Simulation summary

Cr2WMoPb4O12 in I4/mmm / MACE-MPA-0 (machine-learned potential) (remark: not the ground state) / lowest optical phonon at the zone centre (negative if imaginary) -129.7 cm⁻¹